Calculated properties

Q: What does DFT-HSE06 give for a Ga dangling bond (backed by three N) near the interface of SiO2 on the polar faces of GaN (0.7 Å into the GaN from interface 1, the Ga face, (0001), of GaN against SiO2, total charge 0, reaction: among the atoms of Ga-H + H′2, a step that breaks Ga-O, Ga-H and H-H and forms Ga-H and H-H) (remark: one path at one site in one model; the products have a lower arrangement; not checked against measurements)?
A: The FS energy vs. lone neutral passivated center and H₂(g) is 0.63 eV.